Simulation summary

NaC2O2 (P21/c); DFT (r2SCAN); root-mean-square displacement of Na along one axis at 0 K: 0.069 Å; root-mean-square displacement of C along one axis at 0 K: 0.058 Å; root-mean-square displacement of O along one axis at 0 K: 0.070 Å
Ta5W3 (P4/mmm); DFT (r2SCAN); root-mean-square displacement of Ta along one axis at 0 K: 0.027 Å; root-mean-square displacement of W along one axis at 0 K: 0.027 Å
Sr4Bi2O (I4mm); r2SCAN+rVV10; root-mean-square displacement of Sr along one axis at 0 K: 0.046 Å; root-mean-square displacement of Bi along one axis at 0 K: 0.036 Å; root-mean-square displacement of O along one axis at 0 K: 0.074 Å
Ce3AlC (Pm-3m); DFT (r2SCAN); root-mean-square displacement of Ce along one axis at 0 K: 0.040 Å; root-mean-square displacement of Al along one axis at 0 K: 0.062 Å; root-mean-square displacement of C along one axis at 0 K: 0.070 Å
CaAg2Ge2 (I4/mmm); DFT (r2SCAN); root-mean-square displacement of Ca along one axis at 0 K: 0.056 Å; root-mean-square displacement of Ag along one axis at 0 K: 0.044 Å; root-mean-square displacement of Ge along one axis at 0 K: 0.044 Å
ZnSiAsP (Cc); DFT (r2SCAN); root-mean-square displacement of Zn along one axis at 0 K: 0.046 Å; root-mean-square displacement of Si along one axis at 0 K: 0.047 Å; root-mean-square displacement of As along one axis at 0 K: 0.040 Å; root-mean-square displacement of P along one axis at 0 K: 0.047 Å
TiRuSi (Pnma); DFT (r2SCAN); root-mean-square displacement of Ti along one axis at 0 K: 0.045 Å; root-mean-square displacement of Ru along one axis at 0 K: 0.032 Å; root-mean-square displacement of Si along one axis at 0 K: 0.046 Å
LiBaBS3 (P21/c); DFT (r2SCAN); root-mean-square displacement of Li along one axis at 0 K: 0.101 Å; root-mean-square displacement of Ba along one axis at 0 K: 0.043 Å; root-mean-square displacement of B along one axis at 0 K: 0.062 Å; root-mean-square displacement of S along one axis at 0 K: 0.059 Å
ZnScGaO4 (R3m); DFT (r2SCAN); root-mean-square displacement of Zn along one axis at 0 K: 0.041 Å; root-mean-square displacement of Sc along one axis at 0 K: 0.043 Å; root-mean-square displacement of Ga along one axis at 0 K: 0.035 Å; root-mean-square displacement of O along one axis at 0 K: 0.053 Å
ScFe4P2 (P42/mnm); DFT (r2SCAN); root-mean-square displacement of Sc along one axis at 0 K: 0.046 Å; root-mean-square displacement of Fe along one axis at 0 K: 0.043 Å; root-mean-square displacement of P along one axis at 0 K: 0.048 Å
PaS2I (Pmmn); r2SCAN+rVV10; root-mean-square displacement of Pa along one axis at 0 K: 0.030 Å; root-mean-square displacement of S along one axis at 0 K: 0.051 Å; root-mean-square displacement of I along one axis at 0 K: 0.046 Å
YPdIn (P-62m); DFT (r2SCAN); root-mean-square displacement of Y along one axis at 0 K: 0.042 Å; root-mean-square displacement of Pd along one axis at 0 K: 0.041 Å; root-mean-square displacement of In along one axis at 0 K: 0.039 Å